bare TiN(100), reaction [C2F3O2]* + Mo(CO)6 → [C2F3O2]Mo(CO)5* + CO at a full inhibitor layer of CF3COOH (bound by CF3COOH → C2O2F3* + ½ H2; 5.6 per nm²), less one molecule per cell,, 1.78 nm² cell, gas at 10 Pa
functional: transition-state theory on rev-vdW-DF2//r2SCAN+rVV10
remark: not checked against measurements; from a constrained structure, not a true saddle; with estimated vibrations
log10 of the rate constant of the reaction from the adsorbed state in s⁻¹ (250 °C): -39.1

native cobalt oxide, modelled as wurtzite CoO(0001) with 5.7 bridging OH/nm², reaction C2H5O* → C2H4O + H* at a full inhibitor layer of ethanol (bound by EtOH + OH* → C2H5O* + H2O; 5.7 per nm²), 1.40 nm² cell
functional: transition-state theory on rev-vdW-DF2//r2SCAN+rVV10
remark: r2SCAN+rVV10 missed its lab check on layers' densities and losses; an unconfirmed saddle; the loss may only thin the layer; the saddle may be that of another motion; this method nearly closes the oxide's gap; with estimated vibrations
log10 of the net rate per site in s⁻¹, ignoring competing reactions (150 °C): 0.6
log10 of the net rate per site in s⁻¹, ignoring competing reactions (250 °C): 3.1
log10 of the net rate per site in s⁻¹, ignoring competing reactions (350 °C): 4.8
log10 of the net rate per site in s⁻¹, ignoring competing reactions (450 °C): 6.0

a-SiO2 (4.1 OH/nm²), reaction O-[C5H10F3Si]* + MoCl5 → O-MoCl4* + [C5H10F3Si]Cl at a full inhibitor layer of (dimethylamino)dimethyl(3,3,3-trifluoropropyl)silane (bound by SiMe2(C2H4CF3)(NMe2) + H* → SiC5H10F3* + C2H7N; 2.1 per nm²), less one molecule per cell,, 1.45 nm² cell
functional: optB88-vdW//r2SCAN+rVV10
remark: not checked against measurements; one patch of a glass that a learned potential made; the slab has a lower form
transition-state energy (relative to the separated reactants): 1.23 eV
activation barrier (from the adsorbed state): 2.27 eV
reaction energy (from the separated reactants to the adsorbed products): 0.09 eV
reaction energy (from the separated reactants to the separated products): 0.20 eV

a-HfO2 (6.7 OH/nm²), H2O adsorbed on a full inhibitor layer of trimethoxy(phenyl)silane (bound by SiPh(OMe)3 + H* → SiC8H11O2* + CH4O; 2.5 per nm²), 1.19 nm² cell
functional: transition-state theory on ωB97M-V//r2SCAN+rVV10
remark: r2SCAN+rVV10 missed its lab check on layers' densities and losses; one patch of a glass that a learned potential made
Arrhenius activation energy of molecular desorption (250 °C): 0.71 eV
log10 of the rate constant of molecular desorption in s⁻¹ (150 °C): 8.1
log10 of the rate constant of molecular desorption in s⁻¹ (250 °C): 9.7
log10 of the rate constant of molecular desorption in s⁻¹ (350 °C): 10.8
log10 of the rate constant of molecular desorption in s⁻¹ (450 °C): 11.6

clean Mo(110), reaction Hf(MeCp)2Me2 → Hf(MeCp)Me2* + MeCp* (Hf(MeCp)2Me2 = dimethylbis(methylcyclopentadienyl)hafnium), 1.12 nm² cell
functional: rev-vdW-DF2//r2SCAN+rVV10
remark: r2SCAN+rVV10 missed its lab check on barriers; a higher saddle may lie on the way; crowded by its periodic images; the saddle covers only part of the step; the saddle may be that of another motion
transition-state energy (relative to the separated reactants): -2.03 eV
largest barrier from a minimum on the path itself: 0.17 eV

bare Cu(111), reaction Ru(EtCp)2 → C14H17Ru* + H* (by C-H scission; Ru(EtCp)2 = bis(ethylcyclopentadienyl)ruthenium) at a full inhibitor layer of butyltrihydroxysilane (bound by Si(nBu)(OH)3 → SiC4H11O3* + ½ H2; 5.4 per nm²), 1.48 nm² cell, gas at 10 Pa
functional: transition-state theory on r2SCAN+rVV10
remark: not checked against measurements; a surface atom is drawn up, over an unknown barrier; from a constrained structure, not a true saddle; the reference layer relaxed to a lower form; with estimated vibrations
Arrhenius activation energy of the reaction from the adsorbed state (250 °C): 3.87 eV
log10 of the prefactor of the reaction from the adsorbed state in s⁻¹ (250 °C): 13.9
log10 of the rate constant of the reaction from the adsorbed state in s⁻¹ (250 °C): -23.4
log10 of the reaction probability per collision (250 °C): -37.6

clean Ru(0001), reaction C3H8N* + H2O → NMe3 + OH* at a full inhibitor layer of trimethylamine (bound by NMe3 → C3H8N* + ½ H2; 3.2 per nm²), 1.57 nm² cell, gas at 10 Pa
functional: transition-state theory on r2SCAN+rVV10
remark: this method missed its lab check on layers' densities and losses; includes a rearrangement of the surface
Arrhenius activation energy of the reaction from the adsorbed state (250 °C): 0.92 eV
log10 of the prefactor of the reaction from the adsorbed state in s⁻¹ (250 °C): 11.8
log10 of the rate constant of the reaction from the adsorbed state in s⁻¹ (250 °C): 2.9

bare W(110), reaction [C4H9S]* + SiH(NMe2)3 → NMe2* + [C4H9S]SiH(NMe2)2 (SiH(NMe2)3 = tris(dimethylamino)silane) at a full inhibitor layer of butanethiol (bound by BuSH → C4H9S* + ½ H2; 6.1 per nm²), less one molecule per cell,, 1.48 nm² cell
functional: optB88-vdW//r2SCAN+rVV10
remark: not checked against measurements; from a constrained structure, not a true saddle; the reference layer relaxed to a lower form
transition-state energy (relative to the separated reactants): 3.97 eV
activation barrier (from the adsorbed state): 4.73 eV

bare Si0.5Ge0.5(100), with buckled dimers (p(2×2)), reaction Si3H8 → SiH2(SiH3)* + SiH3*, 1.22 nm² cell, gas at 10 Pa
functional: transition-state theory on HSE06-D3(BJ)//r2SCAN+rVV10
remark: r2SCAN+rVV10 missed its lab check on sticking probabilities; a higher saddle may lie on the way; a lower path may exist; an unconfirmed saddle; one random arrangement of the alloy; with estimated vibrations
log10 of the net rate per site in s⁻¹, ignoring competing reactions (150 °C): 4.4
log10 of the net rate per site in s⁻¹, ignoring competing reactions (250 °C): 4.3
log10 of the net rate per site in s⁻¹, ignoring competing reactions (350 °C): 4.1
log10 of the net rate per site in s⁻¹, ignoring competing reactions (450 °C): 3.5

β-Si3N4(0001) with 6.0 Si-H/nm² and 6.0 NH/nm², reaction Ru(tmm)(CO)3 → Ru(tmm)(CO)2* + CO (Ru(tmm)(CO)3 = tricarbonyl(trimethylenemethane)ruthenium), 1.50 nm² cell
functional: r2SCAN+rVV10
remark: not checked against measurements
reaction energy (from the separated reactants to the separated products): 1.14 eV

a-MoO3 surface (4.1 OH nm⁻²) representing the native oxide of molybdenum, MoO2Cl2 adsorbed on a full inhibitor layer of bis(dimethylamino)dimethylsilane (bound by SiMe2(NMe2)2 + H* → SiC4H12N* + C2H7N; 2.0 per nm²), 1.46 nm² cell, gas at 10 Pa
functional: transition-state theory on HSE06-D3(BJ)//r2SCAN+rVV10
remark: not checked against measurements; one patch of a glass that a learned potential made; with estimated vibrations
log10 of the equilibrium fractional coverage by the intact molecule, ignoring reactions (400 °C): -8.5

amorphous Al2O3 (7.2 OH per nm²) that has undergone O-H* + MoO2Br2 → O-MoO2Br* + HBr, reaction MoO2Br* + H2 → MoHO2* + HBr, 1.11 nm² cell, gas at 10 Pa
functional: transition-state theory on rev-vdW-DF2//r2SCAN+rVV10
remark: not checked against measurements; one patch of a glass that a learned potential made; the slab has a lower form
Arrhenius activation energy of the reaction from the adsorbed state (250 °C): 1.59 eV
log10 of the rate constant of the reaction from the adsorbed state in s⁻¹ (250 °C): -4.6
log10 of the reverse rate constant in s⁻¹ (250 °C): 7.9
Arrhenius activation energy of desorption of the gaseous product (250 °C): 0.21 eV
log10 of the rate constant of desorption of the gaseous product in s⁻¹ (250 °C): 12.2
log10 of the reaction probability per collision (250 °C): -17.7

hydroxylated hexagonal La2O3(0001) slab with a surface OH concentration of 10.0 nm⁻², reaction Ru(tmm)(CO)3 → RuC7H6O3* (in which the surface's O-H bond parts; Ru(tmm)(CO)3 = tricarbonyl(trimethylenemethane)ruthenium) at a full inhibitor layer of aniline (bound by aniline + OH* → C6H6N* + H2O; 3.3 per nm²), 1.20 nm² cell
functional: HSE06-D3(BJ)//r2SCAN+rVV10
remark: not checked against measurements; includes a rearrangement of the surface; other bonds change too; the inhibitors move aside, over an unknown barrier; the slab has a lower form; the surface has many forms, and lower ones may exist
reaction energy (from the separated reactants to the adsorbed products): -0.63 eV